orthorhombic Zn₂MgO₃ in Cmc2₁, No. 36, ordered, space group Cmc21, 56% unlike pairs; PBEsol (remark: doubtful: it includes the strain energy of another functional's geometry); energy relative to the Cmc21 ordering with 33% unlike pairs -2.668 meV atom⁻¹